Simulation summary

* tetragonal Al3CuAs2Se2 (#115), (001) slab: r2SCAN surface energy 0.31 J/m²
* monoclinic Ta6Fe2Ba3O21 (#15), (100) slab: r2SCAN+U surface energy 1.04 J/m²
* hexagonal GaIr3Zr3Si2 (#189), (11-21) slab: PBEsol surface energy 2.17 J/m²
* orthorhombic Ga5As3S3 (#33), (210) slab: r2SCAN+rVV10 surface energy 0.66 J/m²
* Ca3ZnO (Pm-3m), (210) surface: r2SCAN surface energy 0.84 J/m²
* CaAl3 (Cmcm), (021) surface: r2SCAN surface energy 0.74 J/m²
* tetragonal Pd2Ta (#139), (103) slab: r2SCAN surface energy 2.44 J/m²
* monoclinic Al3CoO6 (#7), (10-1) slab, non-spin-polarized: r2SCAN (remark: may be polar) surface energy 2.01 J/m²
* Ni2Si (P-3m1), (01-11) surface, no spin: r2SCAN surface energy 1.67 J/m²
* rhombohedral XeF8Te (#148), (12-32) slab: r2SCAN+rVV10 (remark: perhaps lowered by a distortion) surface energy 0.07 J/m²
* monoclinic Zn23CuO24 (#12), (010) slab: r2SCAN surface energy 0.82 J/m²
* trigonal PdRhBa2 (#164), (10-12) slab: r2SCAN surface energy 0.61 J/m²
* hexagonal Ti3Si (#194), (10-10) slab: r2SCAN surface energy 2.04 J/m²
* Ti15Sn4WO40 (P1), (10-1) surface: r2SCAN surface energy 1.12 J/m²
* orthorhombic Cu2Te3 (#51), (111) slab: r2SCAN surface energy 0.23 J/m²
* orthorhombic AlMoWTa (#47), (101) slab: r2SCAN surface energy 2.87 J/m²